DFT results

At the DFT-r2SCAN level, trigonal Ga2Cr3TiC2 (space group P3m1) shows a formation energy of -0.28 eV per atom.
According to DFT-HSE06, orthorhombic BiAsS3 (space group Pnma) has a calculated band gap of 1.18 eV.
According to r²SCAN+U, triclinic V2HfMnO6 (space group P1) has a magnetisation of 0.11 T.
At the DFT-r2SCAN level, orthorhombic Zn9Cu3Zr2 (space group Cmcm) shows a states at the Fermi level of 0.44 per eV per atom.
According to DFT-r2SCAN, Ba3Au2Al9 (space group Immm) has a bulk modulus of 51 GPa.
At the r²SCAN+U+rVV10 shifted to the HSE06 gap level, trigonal Mn2CdCs3Cl9 (space group P-3m1) shows an onset of direct absorption at 1 per μm of 4.43 eV, a calculated onset above band gap of 0.33 eV, an onset of direct absorption at 10 per μm of 5.13 eV, a direct absorption at 589 nm of 0.00 per μm and an efficiency of an ideal solar cell 0.5 μm thick by direct absorption of 0.0 %.
At the DFT-r2SCAN level, tetragonal Al5PdFe4 (space group P4/mmm) shows a resistivity times mean free path along worst axis of 64.8 ×10⁻¹⁶ Ω m².
At the DFT-r2SCAN level, tetragonal Bi2O2S (space group I4/mmm) shows a quadrupole coupling size (O) of 0.424 MHz, a highest NQR line (O) of 0.127 MHz, a field gradient Vzz (S) of -0.30 ×10²¹ V/m², a field gradient's asymmetry (S) of 0.00, a quadrupole coupling size (S) of 0.503 MHz and a highest NQR line (S) of 0.251 MHz.
At the r²SCAN+rVV10 level, K2CdSb(SH)S3 (space group P-1) shows an electron mass (at 5° from [110]) of 0.58 m_e, an electron mass (at 19° from [1−1−1]) of 2.4 m_e and an electron mass (at 12° from [1−11]) of 5.7 m_e.
At the DFT-r2SCAN level, PtCuAl (space group C2/m) shows a nearest neighbours (Pt–Al) of 2.54 Å and a nearest neighbours (Cu–Cu) of 2.63 Å.
At the DFT-r2SCAN level, orthorhombic La5ON4 (space group Immm) shows an elastic constant (C11) of 225 GPa, an elastic constant (C12) of 83.1 GPa, an elastic constant (C13) of 86.4 GPa, an elastic constant (C22) of 230 GPa, an elastic constant (C23) of 83.8 GPa and an elastic constant (C33) of 218 GPa.
According to r²SCAN+rVV10, orthorhombic C4H5N2SCl (space group Cmcm) has a formation energy of -0.15 eV per atom.
At the DFT-r2SCAN level, triclinic ZnAu2Ba8 (space group P1) shows a states at Fermi level with spin-orbit coupling of 0.92 per eV per atom.
At the DFT-r2SCAN level, cubic BiNi4Sb12 (space group Im-3) shows an electrons per atom (filled shells, Ni 3d) of 8.9, a band centre from the Fermi level (filled shells, Ni 3d) of -2.56 eV, an electrons per atom (filled shells, Bi 6s) of 1.9, a band centre from the Fermi level (filled shells, Bi 6s) of -10.89 eV, an electrons per atom (filled shells, Bi 6p) of 3.0 and a band centre from the Fermi level (filled shells, Bi 6p) of -2.74 eV.
At the DFT-r2SCAN level, monoclinic SrS2C2N2 (space group C2/c) shows a distance to the next valence band of 0.00 eV.
At the DFT-r2SCAN level, elpasolite BiKCs2F6 shows an elastic constant (C11) of 70.9 GPa, an elastic constant (C12) of 13.5 GPa and an elastic constant (C44) of 9.6 GPa.
According to DFT-r2SCAN, orthorhombic Al2Ga3Hf3 (space group Cmcm) has a colour CIELAB (L*) of 77, a colour CIELAB (a*) of 0.00, a colour CIELAB (b*) of 2 and a colour CIELAB (C*) of 2.
At the DFT-r2SCAN level, rhombohedral PtIrRh2La6 (space group R3) shows a mean Bader charge (La) of 1.21 e, a mean Bader charge (Rh) of -1.72 e, a mean Bader charge (Ir) of -2.00 e and a mean Bader charge (Pt) of -1.81 e.
At the DFT-HSE06 level, Y3BS2 (space group Fddd) shows a calculated band gap of 0.00 eV.
According to DFT-r2SCAN, CaPd (space group Cmcm) has a field gradient Vzz (Ca) of -0.55 ×10²¹ V/m², a field gradient's asymmetry (Ca) of 0.45, a quadrupole coupling size (Ca) of 0.538 MHz, a highest NQR line (Ca) of 0.113 MHz, a field gradient Vzz (Pd) of 4.97 ×10²¹ V/m² and a field gradient's asymmetry (Pd) of 0.65.
According to DFT-r2SCAN, monoclinic RhBiSr2O6 (space group C2/m) has a gap slope with pressure of 17.5 meV/GPa, a calculated gap slope with log volume of -2.41 eV, a calculated least direct gap slope with log volume of -2.73 eV and a hydrostatic bulk modulus of 138 GPa.
At the DFT-r2SCAN level, tetragonal Au4Pt2La (space group I4/mmm) shows a resistivity times mean free path along worst axis of 35.4 ×10⁻¹⁶ Ω m².
According to r²SCAN+U, tetragonal CrRb2CsO4 (space group I-42m) has a mean Bader charge (Cs) of 0.86 e, a mean Bader charge (Rb) of 0.85 e, a mean Bader charge (Cr) of 2.06 e and a mean Bader charge (O) of -1.16 e.
At the r²SCAN+U shifted to the HSE06 gap level, monoclinic NiSrSi2O6 (space group C2/c) shows a refractive index at long wavelengths of 1.72, an electronic permittivity of 2.95, a refractive index at 589 nm of 1.73, a birefringence at long wavelengths of 0.031, a birefringence at 589 nm of 0.032 and a Abbe number of 66.